Computed values

optB88-vdW//r2SCAN+rVV10 predicts that HfI4 adsorbed on amorphous SiO$_{2}$ with 4.1×10¹⁴ OH/cm² (supercell area of 1.45 nm²) (remark: not checked against measurements; one patch of a glass that a learned potential made; the reference surface relaxed to a lower form; the slab has a lower form) has an adsorption energy of the intact molecule, negative when bound of -1.35 eV.